Computed values

According to r²SCAN, Al1 C1 Cr3 (No. 221) has a μ_0M_s of 1.33 T and a spin polarisation at the Fermi level of -24 %. At the r²SCAN level, Cr1 Mn1 Ni14 (No. 123) shows a μ_0M_s of 1.08 T and a spin polarisation at the Fermi level of -45 %.